{"formula": "Ba2PtAs2", "sg": "C2/m", "xc": "DFT-HSE06", "theoretical E_gap [eV]": 0.00}
{"formula": "Li2AgAl2", "sg": "No. 166", "xc": "DFT-r2SCAN", "mean atoms-in-molecules (AIM) basin volume for Li [Å³]": 3.5, "mean atoms-in-molecules (AIM) basin volume for Ag [Å³]": 32.5, "mean atoms-in-molecules (AIM) basin volume for Al [Å³]": 18.2}
{"formula": "KCeGeSe4", "sg": "No. 4", "xc": "r2SCAN+rVV10 shifted to the HSE06 gap", "refractive index along c* at a wavelength of 589 nm": 2.27, "real part of the refractive index for E ∥ b at 589 nm": 2.39, "refractive index n_a at 589 nm": 2.41}
{"formula": "YNi9Si3", "sg": "No. 12", "xc": "DFT-r2SCAN", "volume-normalized absorption cross section of a small nanosphere in water (400–700 nm) [μm²/μm³]": 19, "volume-normalized absorption cross section of a small nanosphere in water (700–1350 nm) [μm²/μm³]": 4.4}
{"formula": "CuMo2O7", "sg": "No. 13", "xc": "r2SCAN+U", "mean atoms-in-molecules (AIM) basin volume for Cu [Å³]": 9.9, "mean atoms-in-molecules (AIM) basin volume for Mo [Å³]": 10.6, "mean atoms-in-molecules (AIM) basin volume for O [Å³]": 16.8}
{"formula": "Sr3Rh2Cu", "sg": "No. 167", "xc": "DFT-r2SCAN", "mean atoms-in-molecules (AIM) basin volume for Sr [Å³]": 21.6, "mean atoms-in-molecules (AIM) basin volume for Rh [Å³]": 34.8, "mean atoms-in-molecules (AIM) basin volume for Cu [Å³]": 26.6}
{"formula": "Ti3Co20B6", "sg": "No. 225", "xc": "DFT-r2SCAN", "net magnetization [μ_B/atom]": 0.81, "lab value": "Ti3Co20B6 (phase not stated): saturation moment per atom = 0.469 μB (4.2 K, at 1.8 T)"}
{"formula": "BaAuGe", "sg": "No. 198", "xc": "DFT-r2SCAN", "real dielectric function ε_1(633 nm)": 5.5, "imaginary part of the dielectric function at 633 nm": 13}
{"formula": "TmPt3", "sg": "No. 221", "xc": "DFT-r2SCAN", "Fermi-level DOS including spin-orbit effects [per eV per atom]": 0.74}
{"formula": "VMnCoIr", "sg": "Pmmm", "xc": "DFT-r2SCAN", "mean atoms-in-molecules (AIM) basin volume for V [Å³]": 9.4, "mean atoms-in-molecules (AIM) basin volume for Mn [Å³]": 10.2, "mean atoms-in-molecules (AIM) basin volume for Co [Å³]": 13.0, "mean atoms-in-molecules (AIM) basin volume for Ir [Å³]": 19.6}
{"formula": "Nb2Ir2GaSb", "sg": "No. 122", "xc": "DFT-r2SCAN", "formation energy [eV per atom]": -0.68}
{"formula": "Y4SnC2S", "sg": "P-6m2", "xc": "DFT-r2SCAN", "Fermi-level DOS including spin-orbit effects [per eV per atom]": 0.17}